First-principles data

CuAl<sub>4</sub> [I4/m], (001) facet, 3.9 Å thick film by PBE → density of states within about 0.2 eV of the Fermi level 0.818 states/eV per atom
ordered Si<sub>0.5</sub>Ge<sub>0.25</sub>Sn<sub>0.25</sub> [P3m1], neutral antisite Si on the Sn sublattice (SiSn), cell size N<sub>atoms</sub> = 36 by r2SCAN → density of states within about 0.4 eV of the Fermi level 0.046 states/eV per atom
W [Im-3m], Nb substitutional (NbW), 3.12% Nb doping by r2SCAN → lattice constant a 3.172 Å, mean distance from the doped site to its 8 nearest neighbours 2.762 Å, change in volume per atom 0.305 %
NaCl-type GaN, (001) facet, 8.4 Å thick film by PBEsol+D3 (remark: doubtful: it includes the strain energy of another functional's geometry) → surface energy 1.38 J/m²
theta-Al<sub>2</sub>O<sub>3</sub>, neutral O monovacancy (VO) (site 1 of 3), oxygen-rich, 30 atoms/cell by PBEsol → formation energy 6.61 eV
SiGe<sub>3</sub>S<sub>4</sub>Se<sub>4</sub> [P1], neutral Ge monovacancy (VGe) (site 1 of 3), 36-atom cell, chemical potentials of the pure elements by vdW-DF2 (remark: doubtful: it includes the strain energy of another functional's geometry) → formation energy 1.74 eV
TiMoSeTe3 [P3m1], Sb substituting for Mo, 1 in 4 by rev-vdW-DF2 → lattice constant a 3.634 Å, lattice constant c 13.97 Å, mean distance from the doped site to its 6 nearest neighbours 3.009 Å, change in volume per atom 4.587 %
krutaite (CuSe<sub>2</sub>), (001) facet, 6.0 Å thick film by MACE-MPA-0 (machine-learned potential) → surface energy 0.12 J/m²